Simulation summary

Compound  Space group  Case  Theory  Remark  Result
Ti on Hf's site in a stack of amorphous HfO2 between Ru(0001) electrodes  -  2.8 Å from the electrode's outer plane at interface 1, at a site bonded to 5 O + 3 Ru, 10.5×10¹³ per cm²  DFT (r2SCAN)  one site in one model; includes a wider rearrangement of the stack; another form of the defect shifts it differently; only its sign was checked against measurements  shift of the electron barrier (positive if the effective work function rises) 0.17 eV
first intermediate in the aqueous oxidation of the Si-H bond of SiH(NH2)2-H (a cluster model of hydrogen-rich nitride or polysilazane) by HO2⁻  -  3 further explicit waters, etchant at 1 mol/L, multistep oxidation; at this point: adduct  B3LYP-D4/C-PCM  -  Si-H distance (bond to the leaving group) 1.508 Å; Si-O distance (new bond) 1.814 Å; angle between the new bond and the bond to the leaving group 91 degrees
bond-breaking step that turns adsorbed SiH3F into adsorbed SiH3 plus fluorine adatom on Si/Ti-terminated Ti5Si3(0001)  -  -  harmonic transition-state theory on RPBE//rev-vdW-DF2  the program warned about an electronic state; it probably has a faster way to split  log10 of the forward rate constant in s⁻¹ (200 °C) 9.1; log10 of the forward rate constant in s⁻¹ (300 °C) 9.9; log10 of the forward rate constant in s⁻¹ (400 °C) 10.3; log10 of the backward rate constant in s⁻¹ (300 °C, per site at unit coverages) 2.6; log10 of the reaction probability per collision from the gas (300 °C) 0.0
a-InGaO (In:Ga = 2:1)  -  O atom (neighbours In at 2.05 Å (which has 5 O), In at 2.09 Å (5 O), In at 2.19 Å (6 O); 2.8 Å from the defect) at interstitial H (charge -1; as H on metal; nearest metals Ga at 1.6 Å, In at 2.3 Å, In at 2.9 Å, In at 3.5 Å and In at 3.6 Å)  r2SCAN ΔSCF  not checked against measurements; a learned potential made the glass; usually not the lowest form at this charge; includes a lasting rearrangement of the glass; without the cell's charged background, about 0.2 eV higher per unit of positive charge  core-level O 1s binding-energy shift (relative to its element's mean in the defect-free film) -0.68 eV
theta-Al2O3  C2/m  Cl migration by the vacancy mechanism, path: the lowest for long-range travel along one line, on O's site, paired with a vacancy of O, charge +1  DFT (r2SCAN)  a rival form or path lies close; a doubtful electronic state; not checked against measurements  migration volume (positive if pressure raises the barrier) 2.0 Å³; slope of the migration barrier with tensile biaxial strain in the (001) plane -7 meV/%; slope of the migration barrier with tensile strain under uniaxial stress along [100] 129 meV/%
free-standing (001) slab of monoclinic (P21/c) ZrO2 with 6 cation layers  -  2×1 cell, bare, doped with 1 Sr for Zr and 1 O vacancy per 54 Å² cell, dopants in the second cation layer  one-shot HSE06 on r2SCAN+rVV10 orbitals and geometries  not checked against measurements; the k-mesh can miss a band edge  ionisation energy (face near the dopants) 7.84 eV; ionisation energy (far face) 8.86 eV; electron affinity (face near the dopants) 2.45 eV; electron affinity (far face) 3.48 eV; theoretical band gap (counting any surface states) 5.4 eV
the reaction Cu(dmap)2(g) + [Al(N(CH3)2)3]2(g) + 3 H2(g) → CuAl2(s) + Hdmap(g) + CH3N(CH3)CH2C(CH3)O(g) + 6 HN(CH3)2(g)  -  Hdmap: 1-dimethylamino-2-propanol, dmap: 1-dimethylamino-2-propoxide  rev-vdW-DF2  this method missed its lab check, putting depositions too far uphill  electronic reaction energy 2.20 eV; reaction free energy with each gas at 1 bar (200 °C) -0.69 eV; reaction free energy with each gas at 1 bar (300 °C) -1.37 eV; reaction free energy with each gas at 1 bar (400 °C) -2.03 eV
AlF3···GeH3 pre-reaction complex for gas-phase abstraction leading to AlF2 + GeH3F  -  doublet  r2SCAN-D4//ωB97X-D3(BJ)  not checked against measurements  enthalpy at 298 K relative to the separated reactants -43.4 kJ/mol
amorphous In-Ga-Zn oxide (In:Ga:Zn = 3:2:1)  -  Zn atom (bonded to 4 O at 1.87 to 2.03 Å), defect-free, quenched sample 5  DFT (r2SCAN)  such values missed their lab check; a learned potential made the glass  quadrupole coupling C_Q of ⁶⁷Zn 21.9 MHz; field-gradient asymmetry η 0.76
hydroxylated α-cristobalite SiO2(101) (single silanols, 4.9 OH/nm²)  -  band of the antisymmetric deformation of CH3 bonded to N (12 modes per cell) at the reacting site before the step O-Mo(NMe2)3* → O-MoH(NMe2)2* + MeN=CH2 (earlier: Mo(NMe2)4 binds at O-H and loses NMe2 as HNMe2), 1.6 nm² cell  DFT (PBEsol)  not checked against measurements; rough, from few k-points  infrared intensity (per cell, summed over both in-plane directions) 72 km/mol
amorphous Ga-Zn oxide (Ga:Zn = 1:2)  -  O atom (bonded to 4 Zn; 3.20 Å from the defect) at interstitial H (charge +1; as a hydroxyl; nearest metals Zn at 2.4 Å, Ga at 2.4 Å, Zn at 2.5 Å, Zn at 2.7 Å and Ga at 2.9 Å)  DFT (r2SCAN)  such values missed their lab check; a learned potential made the glass  quadrupole coupling C_Q of ¹⁷O 2.34 MHz; field-gradient asymmetry η 0.44
Mo2C  Pbcn, no. 60  beryllium substitutional on carbon  DFT (r2SCAN)  not checked against measurements  solution energy (against bulk Be and diamond) 1.95 eV